Calculated properties

Within PET-OMat-S (machine-learned potential), Ta3Ru4Ti [No. 139] is found to have a B0 of 237 GPa.
CS2 [No. 64] (at p = 0.5 GPa) was studied in rev-vdW-DF2, where its atomic volume equals 23.6 Å^3/atom.
Within DFT (r2SCAN), Sc2TiN3 [No. 65] is found to have a lattice parameter a of 4.409 Å, a b of 13.19 Å, a c lattice constant of 4.395 Å, a ρ_calc of 4.671 g/cm3 and an average nearest-neighbor distance of 2.168 Å.
Within DFT (r2SCAN), MgNb2O5 [No. 63] is found to have an enthalpy of formation of -2.80 eV per atom.
BaCoSeSO8 [Cm] (spins parallel) was studied in vdW-DF-cx+U, where its maximum local spin moment equals 2.795 Bohr magnetons.
Within r2SCAN+rVV10, ordered GeSe0.25Te0.75 [No. 26] (under biaxial strain of -1.5% in the (001) plane) is found to have an atomic volume of 25.5 Å^3/atom.
Within DFT (r2SCAN), YAlN2 [C2/m] is found to have an enthalpy of formation of -1.49 eV per atom.
Within r2SCAN+D3(BJ), C13H6S12 [No. 2] is found to have an average electron effective mass of 2.55 m0.
Within DFT (PBEsol), HfTiLiCuSn4 [No. 25] is found to have an atomic volume of 19.0 Å^3/atom.
Ti4Mo3 [No. 8] (under biaxial strain of +2% in the (010) plane) was studied in HSE12, where its N(E) within ~0.2 eV of EF equals 0.685 states/eV per atom.
Within DFT (r2SCAN), Rh3Sn4 [No. 166] is found to have a calculated E_gap of 0.00 eV.
Within MACE-MPA-0 (machine-learned potential), YWAs3 [P21/m] (-0.5% biaxial strain in the (001) plane) is found to have an atomic volume of 30.0 Å^3/atom.
Within hybrid DFT (HSE06), Ru4PtNi [No. 6] (remark: doubtful: it includes the strain energy of another functional's geometry) is found to have an enthalpy of formation of 0.15 eV per atom.
Within MACE-MPA-0 (machine-learned potential), TaWMo4RhIr [Pmm2] (remark: without LO-TO splitting) is found to have a top zone-centre optical mode of 173 1/cm.
Within DFT (PBEsol), ZrSnS4 [No. 115] is found to have a calculated E_gap of 0.85 eV.
V2Al [No. 69] was studied in DFT (r2SCAN), where its vL (polycrystal) equals 7.242 km/s, its isotropic aggregate VS equals 3.889 km/s and its ΘD (elastic) equals 538.8 K.